Calculated properties

tetragonal perovskite BaTiO₃, substitutional lanthanum on the titanium site (LaTi) / DD-RSH-CAM (remark: the perfect host is probably unstable at 0 K; this method missed its lab check on levels) / luminescence band width at 300 K for capture of an electron by the defect with charge 0 0.72 eV
wurtzite BeO (#186), substitutional nitrogen on the oxygen site (NO) / DD-RSH-CAM (remark: this method missed its lab check on levels) / luminescence band width at 300 K for capture of an electron by the defect with charge 0 1.05 eV
monoclinic ZrO₂ (#14), substitutional copper on the zirconium site (CuZr) / DFT-HSE06 (remark: this method missed its lab check on levels) / luminescence band width at 300 K for capture of an electron by the defect with charge -1 0.75 eV
hexagonal BN, substitutional vanadium on the boron site / DD-RSH-CAM (remark: this method missed its lab check on levels) / luminescence band width at 300 K for capture of an electron by the defect with charge +1 0.68 eV
zinc-blende AlAs, substitutional manganese on the aluminum site (MnAl) / DFT-HSE06 (remark: this method missed its lab check on levels) / luminescence band width at 300 K for capture of an electron by the defect with charge 0 0.24 eV
zinc-blende InP (F-43m), Au on In's site / DFT-HSE06 (remark: may be too deep) / full width at half maximum of the emission band at 300 K for hole capture at charge -2 0.20 eV
rutile GeO₂ (#136), substitutional nitrogen on the oxygen site (NO) / DD-RSH-CAM (remark: this method missed its lab check on levels) / full width at half maximum of the emission band at 300 K for hole capture at charge -1 0.75 eV
anatase TiO₂, substitutional gold on the titanium site (AuTi) / DD-RSH-CAM (remark: a charge may not be stable) / luminescence band width at 300 K for capture of an electron by the defect with charge +1 0.77 eV
Al₇BN₈ (#8), substitutional beryllium on the boron site (BeB), alloy with an ordered atomic arrangement / DD-RSH-CAM (remark: a lower state may be missing; this method missed its lab check on levels) / luminescence band width at 300 K for capture of an electron by the defect with charge 0 0.72 eV
wurtzite AlN (#186), substitutional cobalt on the aluminum site (CoAl) / DD-RSH-CAM (remark: this method missed its lab check on levels) / luminescence band width at 300 K for capture of an electron by the defect with charge 0 0.64 eV
monoclinic HfO₂, substitutional fluorine on the oxygen site (FO), substitutional on Wyckoff letter e (multiplicity 4), CN(Hf) = 3, CN(O) = 1, overall mean neighbour distance 2.19 Å / DFT-HSE06 (remark: a charge may not be stable; this method missed its lab check on levels) / full width at half maximum of the emission band at 300 K for hole capture at charge 0 0.65 eV
ceria (CeO2) (Fm-3m), interstitial As / DD-RSH-CAM (remark: a lower state may be missing; this method missed its lab check on levels) / full width at half maximum of the emission band at 300 K for hole capture at charge +2 0.67 eV